Calculated properties

crystal, case, functional, remark, segregation energy from the film's middle (negative if favorable) [eV per Si]
"slab model of the orthorhombic Pca21 HfO₂ (100) surface (free-standing, 6 cation layers)", "polar axis c, 1×2 cell, bare, doped with 1 Si for Hf per 51 Å² cell, dopants in the outermost cation layer", r2SCAN+rVV10, this method missed its lab check; the doped film is only metastable; includes the doped film's leaving its phase with the dopants in the middle, -0.527
"slab model of the monoclinic ZrO₂ (1̄11) surface (P21/c, free-standing, 6 cation layers)", "bare, doped with 1 Si for Zr per 44 Å² cell, dopants in the second cation layer", PBEsol on r2SCAN+rVV10 geometries, the same calculation in r2SCAN+rVV10 missed its lab check, -0.114
isolated slab with 6 metal-atom layers built from bulk P42/nmc Hf₀.₅Zr₀.₅O₂ in the (101) orientation, "indexed on a 3.6 × 3.6 × 5.2 Å cell, Hf and Zr in alternate planes, bare, doped with 1 Si for Hf per 45 Å² cell, dopants in the outermost cation layer", LDA on r2SCAN+rVV10 geometries, the same calculation in r2SCAN+rVV10 missed its lab check; the doped film is only metastable, 0.047